Within LAK on r2SCAN geometries, a Zn atom (bonded to 4 O; 3.92 Å from the defect) at an O vacancy (charge 0; the missing O was bonded to 1 In, 2 Ga and 1 Zn; nearest metals Ga at 1.5 Å, Zn at 1.7 Å, Ga at 2.4 Å, In at 2.5 Å and In at 3.5 Å) in melt-quenched amorphous InGaZnO4 (quench rate 270 K/ps) (remark: such values missed their lab check; a learned potential made the glass) is found to have a ⁶⁷Zn quadrupole coupling constant (C_Q) of -13.3 MHz.
Within LAK on r2SCAN geometries, a Zn atom (bonded to 4 O; 3.62 Å from the defect) at an O vacancy holding two H (charge 0; as two H on metals; the missing O was bonded to 3 In and 1 Ga; nearest metals Ga at 1.9 Å, In at 2.3 Å, In at 2.6 Å, In at 2.6 Å and Ga at 3.3 Å) in amorphous phase of In-Ga-Zn-O with 2:1:2 cation stoichiometry (remark: such values missed their lab check; a learned potential made the glass) is found to have a ⁶⁷Zn quadrupole coupling constant (C_Q) of -27.4 MHz.
A Zn atom (bonded to 5 O; 3.77 Å from the defect) at an O vacancy (charge +2; the missing O was bonded to 2 In and 2 Zn; nearest metals In at 2.2 Å, Zn at 2.3 Å, Zn at 2.4 Å, In at 2.5 Å and In at 3.4 Å) in amorphous In-Ga-Zn oxide (In:Ga:Zn = 4:2:3) was studied in DFT (r2SCAN) (remark: such values missed their lab check; a learned potential made the glass; the sign means little, as η is near 1), where its ⁶⁷Zn quadrupole coupling constant (C_Q) equals -12.7 MHz and its quadrupolar asymmetry parameter ηQ equals 0.98.
A Zn atom (bonded to 4 O at 1.90 to 2.06 Å) in amorphous indium-zinc oxide (1:3 In:Zn) (defect-free, quenched sample 1) was studied in LAK on r2SCAN geometries (remark: such values missed their lab check; a learned potential made the glass), where its ⁶⁷Zn quadrupole coupling constant (C_Q) equals 26.9 MHz.
A Zn atom (bonded to 4 O; 3.30 Å from the defect) at an O vacancy holding one H (charge -1; as H on metal; the missing O was bonded to 2 Ga and 1 Zn; nearest metals Ga at 1.7 Å, Zn at 1.8 Å, Ga at 2.5 Å, Zn at 3.1 Å and Zn at 3.3 Å) in amorphous Ga-Zn oxide (Ga:Zn = 1:5) was studied in LAK on r2SCAN geometries (remark: such values missed their lab check; a learned potential made the glass; metals trap two of the electrons, and in HSE06 such forms are almost never as stable as charge +1), where its ⁶⁷Zn quadrupole coupling constant (C_Q) equals -9.8 MHz.
A Zn atom (bonded to 4 O; to 5 O without the defect; 2.31 Å from the defect) at an O vacancy (charge 0; the missing O was bonded to 2 Ga and 1 Zn; nearest metals Ga at 1.3 Å, Ga at 1.7 Å, Zn at 2.3 Å, Ga at 3.1 Å and Zn at 3.1 Å) in amorphous phase of In-Ga-Zn-O with 1:3:6 cation stoichiometry was studied in LAK on r2SCAN geometries (remark: such values missed their lab check; a learned potential made the glass), where its ⁶⁷Zn quadrupole coupling constant (C_Q) equals 23.2 MHz.
A Zn atom (bonded to 4 O at 1.94 to 2.02 Å) in amorphous In-Ga-Zn oxide (In:Ga:Zn = 2:1:3) (defect-free, quenched sample 1) was studied in r2SCAN with semicore states (remark: such values missed their lab check; a learned potential made the glass; the sign means little, as η is near 1), where its ⁶⁷Zn quadrupole coupling constant (C_Q) equals -14.4 MHz.
A Zn atom (neighbours O at 1.97, 2.11, 2.21 and 2.41 Å; H at 1.62 Å; nearest metal Zn at 2.70 Å; 1.62 Å from the defect) at interstitial H (charge -1; as H on metal; nearest metals Zn at 1.6 Å, In at 2.1 Å, Zn at 2.6 Å, Zn at 3.2 Å and Zn at 3.2 Å) in amorphous indium-zinc oxide (1:5 In:Zn) was studied in DFT (r2SCAN) (remark: such values missed their lab check; a learned potential made the glass; usually not the lowest form at this charge), where its ⁶⁷Zn quadrupole coupling constant (C_Q) equals -29.8 MHz and its quadrupolar asymmetry parameter ηQ equals 0.12.
A Zn atom (bonded to 4 O at 1.91 to 2.03 Å) in amorphous gallium-zinc oxide (2:1 Ga:Zn) (defect-free, quenched sample 1) was studied in r2SCAN with semicore states (remark: such values missed their lab check; a learned potential made the glass), where its ⁶⁷Zn quadrupole coupling constant (C_Q) equals -20.4 MHz.
A Zn atom (bonded to 4 O; to 5 O without the defect; 2.45 Å from the defect) at an O vacancy holding one H (charge -1; as H on metal; the missing O was bonded to 1 In and 3 Zn; nearest metals Ga at 1.5 Å, In at 1.8 Å, Zn at 2.5 Å, Zn at 2.6 Å and Zn at 3.3 Å) in amorphous phase of In-Ga-Zn-O with 1:1:4 cation stoichiometry was studied in HSE06 on r2SCAN geometries (remark: such values missed their lab check; a learned potential made the glass; metals trap two of the electrons, and in HSE06 such forms are almost never as stable as charge +1), where its ⁶⁷Zn quadrupole coupling constant (C_Q) equals 29.5 MHz.
Within LAK on r2SCAN geometries, a Zn atom (bonded to 4 O; 2.92 Å from the defect) at interstitial H (charge -1; as H on metal; nearest metals Ga at 1.6 Å, Zn at 1.8 Å, Zn at 2.8 Å, Ga at 2.9 Å and Ga at 2.9 Å) in amorphous gallium-zinc oxide (1:2 Ga:Zn) (remark: such values missed their lab check; a learned potential made the glass; usually not the lowest form at this charge) is found to have a ⁶⁷Zn quadrupole coupling constant (C_Q) of 15.3 MHz.
Within LAK on r2SCAN geometries, a Zn atom (bonded to 3 O; to 4 O without the defect; 1.70 Å from the defect) at an O vacancy (charge 0; the missing O was bonded to 1 In and 3 Zn; nearest metals In at 1.5 Å, Zn at 1.7 Å, Zn at 2.4 Å, Zn at 2.4 Å and In at 3.4 Å) in amorphous indium-zinc oxide (1:1 In:Zn) (remark: such values missed their lab check; a learned potential made the glass) is found to have a ⁶⁷Zn quadrupole coupling constant (C_Q) of 12.7 MHz.
Within HSE06 on r2SCAN geometries, a Zn atom (bonded to 4 O; 3.87 Å from the defect) at an O vacancy holding one H (charge +1; as H on metal; the missing O was bonded to 2 Ga and 1 Zn; nearest metals Ga at 1.9 Å, Zn at 1.9 Å, Ga at 2.4 Å, Ga at 3.7 Å and Zn at 3.9 Å) in amorphous phase of In-Ga-Zn-O with 1:3:2 cation stoichiometry (remark: such values missed their lab check; a learned potential made the glass) is found to have a ⁶⁷Zn quadrupole coupling constant (C_Q) of 25.6 MHz.
Within HSE06 on r2SCAN geometries, a Zn atom (bonded to 4 O; 3.87 Å from the defect) at interstitial H (charge +1; as a hydroxyl; nearest metals Ga at 2.3 Å, Ga at 2.5 Å, Ga at 2.6 Å, In at 2.7 Å and In at 3.5 Å) in amorphous phase of In-Ga-Zn-O with 2:2:1 cation stoichiometry (remark: such values missed their lab check; a learned potential made the glass; includes a lasting rearrangement of the glass) is found to have a ⁶⁷Zn quadrupole coupling constant (C_Q) of 27.2 MHz.
A Zn atom (bonded to 4 O at 1.93 to 2.11 Å) in amorphous In-Ga-Zn oxide (In:Ga:Zn = 4:1:1) (defect-free, quenched sample 4) was studied in DFT (r2SCAN) (remark: such values missed their lab check; a learned potential made the glass), where its ⁶⁷Zn quadrupole coupling constant (C_Q) equals -20.3 MHz and its quadrupolar asymmetry parameter ηQ equals 0.74.
Within DFT (r2SCAN), a Zn atom (bonded to 3 O at 1.89 to 1.95 Å) in amorphous phase of In-Ga-Zn-O with 1:1:2 cation stoichiometry (defect-free, quenched sample 4) (remark: such values missed their lab check; a learned potential made the glass) is found to have a ⁶⁷Zn quadrupole coupling constant (C_Q) of 50.4 MHz and a quadrupolar asymmetry parameter ηQ of 0.25.
Within LAK on r2SCAN geometries, a Zn atom (bonded to 4 O at 1.95 to 1.98 Å) in amorphous phase of In-Ga-Zn-O with 1:2:1 cation stoichiometry (defect-free, quenched sample 1) (remark: such values missed their lab check; a learned potential made the glass) is found to have a ⁶⁷Zn quadrupole coupling constant (C_Q) of -6.1 MHz.
A Zn atom (bonded to 4 O at 1.90 to 2.06 Å) (the higher in coupling of 2 such) in amorphous phase of In-Ga-Zn-O with 5:1:6 cation stoichiometry (defect-free, quenched sample 2) was studied in DFT (r2SCAN) (remark: such values missed their lab check; a learned potential made the glass), where its ⁶⁷Zn quadrupole coupling constant (C_Q) equals 21.3 MHz and its quadrupolar asymmetry parameter ηQ equals 0.59.
Within DFT (r2SCAN), a Zn atom (bonded to 4 O; 3.59 Å from the defect) at an O vacancy (charge +2; the missing O was bonded to 3 Ga; nearest metals Ga at 2.3 Å, Ga at 2.3 Å, Ga at 2.6 Å, Ga at 2.8 Å and Ga at 3.5 Å) in amorphous gallium-zinc oxide (5:1 Ga:Zn) (remark: such values missed their lab check; a learned potential made the glass; the sign means little, as η is near 1) is found to have a ⁶⁷Zn quadrupole coupling constant (C_Q) of 36.5 MHz and a quadrupolar asymmetry parameter ηQ of 0.91.